G0W0 from r²SCAN predicts that NaGeSi2BO8 (P-1) has a quasi-particle gap from single-shot GW of 8.17 eV.

G0W0 from r²SCAN predicts that Na6Mg(SO4)4 (P1) has a quasi-particle gap from single-shot GW of 9.40 eV.

G0W0 from r²SCAN gives BaGeB2O6 (R-3, #148) a quasi-particle gap from single-shot GW of 7.41 eV.

G0W0 from r²SCAN predicts that VGaZn2Li4S8 (C2, #5) has a quasi-particle gap from single-shot GW of 2.40 eV.

G0W0 from r²SCAN gives NbBi2O4Cl3 (P21/m, #11) a quasi-particle gap from single-shot GW of 3.32 eV.

G0W0 from r²SCAN gives Al2Sc4O9 (P-3c1, #165) a quasi-particle gap from single-shot GW of 7.21 eV.

G0W0 from r²SCAN predicts that CrTi4O11 (P21/m) has a quasi-particle gap from single-shot GW of 2.43 eV.

G0W0 from r²SCAN predicts that ScBiO4 (P2/c, #13) has a quasi-particle gap from single-shot GW of 2.75 eV.

G0W0 from r²SCAN gives Th2SrBaRb2Cs2O8 (C2/m, #12) a quasi-particle gap from single-shot GW of 4.56 eV.

G0W0 from r²SCAN predicts that TiGa5O9F (C2/m, #12) has a quasi-particle gap from single-shot GW of 4.95 eV.

G0W0 from r²SCAN predicts that Al2LiSbTe2 (I-4m2, #119) (atoms: as cut) has a quasi-particle gap from single-shot GW of 2.48 eV.

G0W0 from r²SCAN gives Hg5S5O4 (P1, #1) a quasi-particle gap from single-shot GW of 2.77 eV.

G0W0 from r²SCAN predicts that Ba2KPCl2 (P-3m1, #164) has a quasi-particle gap from single-shot GW of 2.70 eV.

G0W0 from r²SCAN predicts that PbGaF7 (P21) (atoms: as cut) has a quasi-particle gap from single-shot GW of 4.78 eV.

G0W0 from r²SCAN predicts that AlBi2YSr4O12 (P21/c, #14) has a quasi-particle gap from single-shot GW of 3.64 eV.

G0W0 from r²SCAN predicts that SnCaRb2O4 (Pnnm, #58) has a quasi-particle gap from single-shot GW of 4.69 eV.

G0W0 from r²SCAN gives Ba8K4SbAs3O4 (Pm, #6) a quasi-particle gap from single-shot GW of 1.65 eV.

G0W0 from r²SCAN gives RbK2NaMg6Sn2O12 (C2/m) a quasi-particle gap from single-shot GW of 6.06 eV.

G0W0 from r²SCAN predicts that SrGeB2O6 (R-3, #148) has a quasi-particle gap from single-shot GW of 7.82 eV.

G0W0 from r²SCAN predicts that ScSbO4 (Pnc2) has a quasi-particle gap from single-shot GW of 4.84 eV.

G0W0 from r²SCAN predicts that AlSr2O3Cl (P4/nmm, #129) has a quasi-particle gap from single-shot GW of 6.46 eV.

G0W0 from r²SCAN gives HfCs12SiTe2F16 (P4/mmm, #123) a quasi-particle gap from single-shot GW of 4.60 eV.

G0W0 from r²SCAN gives MgLi2O2 (P-3m1, #164) (atoms: as cut) a quasi-particle gap from single-shot GW of 8.43 eV.

G0W0 from r²SCAN gives Ta2Ba4K3Cs3O12 (C2/m, #12) a quasi-particle gap from single-shot GW of 4.60 eV.